{"compound": "amorphous indium-zinc oxide (2:1 In:Zn)", "system": "O atom (bonded to 2 In and 1 Zn; 2.66 Å from the defect) at interstitial H (charge +1; as a hydroxyl; nearest metals In at 2.6 Å, In at 2.6 Å, In at 2.6 Å, In at 2.7 Å and Zn at 2.8 Å)", "method": "LAK on r2SCAN geometries", "remark": "such values missed their lab check; a learned potential made the glass; includes a lasting rearrangement of the glass", "¹⁷O quadrupolar coupling constant C_Q [MHz]": 4.81}
{"compound": "monoclinic HfO2(001) after fluorination, with 7.6 F atoms/nm² in bridge sites", "system": "surface O atom (bonded to 2 Hf, and to Hf of the adsorbate; 0.1 Å below the adsorbate-free surface's top heavy atom) beside intact adsorbed HfCp(NMe2)3, adsorption density 0.95 nm⁻²", "method": "PBEsol ΔSCF on r2SCAN+rVV10 geometries", "remark": "its lab check passed, but had no case like this; one of several forms of this termination; the surface is metastable, as it has a lower form", "E_B(O 1s) (adsorbate-free surface E_vac = 0, calibrated to one experimental line) [eV]": 536.13, "XPS chemical shift of O 1s from the substrate component [eV]": -0.38}
{"compound": "reaction Rh(acac)(CO)2* → Rh(acac)(CO)* + CO* on Rh(211) precovered with 1.7 acac per nm²", "system": "1.78 nm² cell, acac: acetylacetonate", "method": "rev-vdW-DF2", "breaking Rh-C bond distance at the TS [angstrom]": 2.48, "imaginary frequency of the transition state (magnitude, rigid slab) [cm⁻¹]": 125, "net charge on the adsorbate at the saddle point (Bader partitioning) [e]": -0.95, "E_ZPE(TS) − E_ZPE(IS) [eV]": -0.11}
{"compound": "trisilylamine adsorbed on Si(100)-(2×1), with one F on each dimer atom", "system": "molecular adsorbate, areal density 0.85 nm⁻²", "method": "r2SCAN+rVV10", "remark": "at best metastable, as a reacted form is lower in r2SCAN+rVV10", "adsorbate net charge from Bader analysis [e]": 0.09, "VL shift upon adsorption [eV]": -0.36}
{"compound": "Mo((CH3)3CN)2Cl2 adsorbed on Mo(110) precovered with 14.3 Al per nm²", "system": "in-plane cell area 1.75 nm²", "method": "RPBE//rev-vdW-DF2", "remark": "the same calculation in rev-vdW-DF2 missed its lab check on clean surfaces; an adsorbed state may be short-lived; it may split as it lands", "ΔE_ads (negative for stable adsorption) [eV]": -0.07}
{"compound": "SiO2(101) (α-cristobalite, 4.9 single silanols/nm²)", "system": "band of the Hf-Cl stretch of Cl bonded to Hf (2 modes per cell) at the reacting site after the step O-HfCl3* + MeNH2 → O-HfCl2(NHMe)* + HCl (earlier: HfCl4 binds at O-H and loses Cl as HCl), in-plane cell area of 1.6 nm²", "method": "rev-vdW-DF2", "remark": "the product may have lower forms", "bond length averaged over the stretching bonds [angstrom]": 2.371}
{"compound": "GaN", "system": "Fe_{i} center, charge state +3, 5 unpaired electrons, free-carrier scattering neglected, defect concentration 1 × 10²⁰ cm⁻³, directionally averaged", "method": "HSE06 (partly with r2SCAN force constants) + T-matrix and Boltzmann transport", "remark": "the same calculation in r2SCAN missed its lab check on dopants that give free carriers; the defect's scattering is probably a little low; leaves out scattering by the defect's spin or reorientation", "reduction in lattice thermal conductivity at 300 K [%]": 60, "defect-induced thermal resistivity at 300 K [m K/kW]": 6.2}
{"compound": "alpha-Al2O3", "space_group": "R-3c, No. 167", "system": "Rh_{Al} center, charge -1, spin 1/2, about C1 symmetry, nucleus: O with 4 Al at 1.81 to 2.01 Å, 4.27 Å from the atom with the most spin", "method": "r2SCAN on HSE06 geometries", "∫(ρ↑ − ρ↓) dV over the atom's Voronoi cell [electrons]": 0.004}
{"compound": "Ta at the Σ5 (001) twist GB in fcc Ir", "system": "area per solute atom of 0.74 nm²", "method": "r2SCAN", "remark": "not checked against measurements", "surface binding energy of the solute relative to a substitutional site in bulk Ir, negative for binding, at the most stable site on either fracture surface [eV]": -0.38}
{"compound": "Cl/Ru(0001) at a coverage of 15.9 atoms/nm²", "system": "recoil ejection of Cl from the surface, primary knock-on atom Cl in the topmost position, 1 Cl–Ru bond to the slab, directed along the normal toward vacuum, 0.76 nm² cell, 0 K", "method": "r2SCAN", "remark": "this method missed its lab check on differences between elements' cohesive energies", "unrelaxed binding energy of Cl (cost of removal as a neutral atom, all atoms fixed) [eV]": 2.71}
{"compound": "adsorbed CHC on Al-terminated Al3Ti(110) carrying 10.7 pre-adsorbed C per nm²", "system": "in-plane cell area 1.4 nm²", "method": "rev-vdW-DF2", "remark": "the surface itself rearranges; the layer rearranges into a higher form than its reference, and a lower one may exist; the layer has a lower arrangement that the search missed; may include a further rebuilding of the surface", "change in work function due to adsorption [eV]": -0.10, "maximum harmonic vibrational wavenumber of the adsorbate [cm⁻¹]": 3025}
{"compound": "ordered Hf0.5Zr0.5O2", "space_group": "Pc, No. 7", "system": "N_{O} center, polar orthorhombic phase, Hf and Zr in alternate (001) planes, charge +2, at a 3-fold site of O, C1 symmetry, local vibrational mode: the only one, mainly a stretch of O-N", "method": "r2SCAN", "remark": "its lab check passed, but had no case like this", "harmonic ¹⁴N → ¹⁵N isotope shift for the defect N atom [cm⁻¹]": -17.2, "change in harmonic vibrational frequency on ¹⁸O labelling of one ¹⁶O lying 1.40 Å from the N of the defect [cm⁻¹]": -24.5}
{"compound": "formerly bare VN(100) after exchanging 1.5 N per nm² for Cl at 3 Cl per N", "system": "removal of one surface atom as VCl(g), surface area of 0.67 nm² per cell", "method": "rev-vdW-DF2//r2SCAN+rVV10", "remark": "not checked against measurements; an upper bound; its electronic state is in doubt", "E_removal (easiest site found, any ligands from the surface) [eV]": 6.29}
{"compound": "the reaction Al(N(CH3)2)3* → Al(N(CH3)2)2* + N(CH3)2* on Al-terminated RuAl(100) precovered with 22.3 Ru per nm²", "system": "1.61 nm² cell", "method": "harmonic transition-state theory on optB88-vdW//rev-vdW-DF2", "remark": "the same calculation in rev-vdW-DF2 missed its lab check on clean surfaces' barriers; the program warned about an electronic state; the search may have missed a lower arrangement of the layer; may be too fast, as any rise to the separated fragments isn't counted", "log10 of the forward rate constant in s⁻¹ at 200 °C": 5.5, "log10 of the forward rate constant in s⁻¹ at 300 °C": 6.9, "log10 of the forward rate constant in s⁻¹ at 400 °C": 7.8, "log10 of the reactive uptake coefficient per gas-surface collision at T = 300 °C": 0.0}
{"compound": "baddeleyite (ZrO2)", "system": "Va_{O}–Ca_{Zr} pair, charge -1, spin 1/2, on the O site with 3 Zr at a mean 2.09 Å, about C1 symmetry, nucleus: Zr with 6 O at 2.04 to 2.26 Å, with the most spin", "method": "r2SCAN on HSE06 geometries", "remark": "hardly checked against measurements for such a metal; the orbital term is left out, and may be large; the isotropic part lacks core polarization; in a test radical the isotropic part was over 25% off the all-electron value", "axial hyperfine parameter b of ⁹¹Zr (defined by A∥ = a + 2b) [MHz]": -15.2}
{"compound": "an O vacancy with added H near the interface of SiO2 on the polar faces of GaN", "system": "1.2 Å into the amorphous SiO2 from interface 1, the Ga face, (0001), of GaN against SiO2", "method": "HISS", "remark": "one site in one model; a metastable level in HSE06; includes a wider rearrangement of the stack; the same calculation in HSE06 missed its lab check", "Fermi level position above the GaN VBM where the stable charge state changes between +1 and 0 [eV]": 3.76, "Fermi level position above the GaN VBM where the stable charge state changes between 0 and -1 [eV]": 3.18}